Calculated properties

## ZrW₄C₅ (P6₃/mmc, no. 194)
PBE results
D_calc: 13.50 g/cm3
E_hull (compound itself excluded from the hull): 50 meV per atom
cohesive energy of the solid: 8.15 eV per atom
N(EF): 0.12 per eV per atom